Calculated properties

Task: estimate the SevenNet-l3i5 (machine-learned potential) result for the (11-20) surface of MoAlN2 (P3m1) (4.5 Å film).
Answer: surface energy 1.23 J/m²

Task: estimate the PET-OMAD-S (machine-learned potential) result for the (110) CaZn3Ge2 surface (C2/m, No. 12) (7.8 Å film).
Answer: surface energy 0.76 J/m²

Q: What does PET-OMAD-S (machine-learned potential) give for the (010) Sc2Se3 surface (P21/m, No. 11) (13.3 Å film)?
A: The surface energy is 0.75 J/m².

Task: estimate the GGA-PBEsol result for the (110) FrInO2 surface (I-42d, No. 122) (11.2 Å film).
Answer: surface energy 0.70 J/m²

Q: What does PET-OMat-S (machine-learned potential) give for the (10-10) LiTl2TiCl6 surface (P-3m1, No. 164) (5.9 Å film)?
A: The surface energy is 0.05 J/m².

Q: What does r²SCAN give for the (100) Hg2Zn3Te5 surface (I-4m2, No. 119) (4.4 Å film) (remark: doubtful: it includes the strain energy of another functional's geometry)?
A: The surface energy is 0.19 J/m².

Q: What does r2SCAN+rVV10 give for the (010) InAl2AsSb2 surface (Imm2, No. 44) (6.5 Å film) (remark: doubtful: it includes the strain energy of another functional's geometry)?
A: The surface energy is 0.77 J/m².

Q: What does GGA-PBEsol give for the (001) RbBS3 surface (P21/c, No. 14) (8.4 Å film)?
A: The surface energy is 0.31 J/m².

Q: What does r2SCAN+SOC give for the (100) Nb2VSi2 surface (P4/mbm, No. 127) (13.0 Å film)?
A: The surface energy is 2.73 J/m².

Task: estimate the MACE-MPA-0 (machine-learned potential) result for the (110) surface of Fe6PtPdNi2 (P4mm) (5.6 Å film).
Answer: surface energy 1.99 J/m²

Q: What does HSE12 give for the (010) Pd5Sn surface (C2/m, No. 12) (8.0 Å film) (remark: doubtful: it includes the strain energy of another functional's geometry)?
A: The surface energy is 1.40 J/m².

Q: What does TM give for the (010) surface of GaAl3P2Sb2 (Cm) (8.2 Å film) (remark: doubtful: it includes the strain energy of another functional's geometry)?
A: The surface energy is 0.70 J/m².

Task: estimate the mBEEF result for the (110) NbRu2Fe surface (P4/mmm, No. 123) (6.6 Å film) (remark: doubtful: it includes the strain energy of another functional's geometry).
Answer: surface energy 2.37 J/m²

Q: What does r²SCAN give for the (100) surface of Hf6FeNi (I4/mmm) (11.2 Å film)?
A: The surface energy is 1.79 J/m².

Task: estimate the OFR2 result for the (111) PdZn3 surface (Pm-3m, No. 221) (4.4 Å film).
Answer: surface energy 1.00 J/m²

Q: What does r²SCAN give for the (110) Sc2RuCo surface (P4/mmm, No. 123) (8.8 Å film)?
A: The surface energy is 2.09 J/m².